DFT results

InScGa2O6 (R3) | DFT (PBE) | GaInO3–GaScO3 mixing energy (R-3 endmembers as reference) 5.002 meV/atom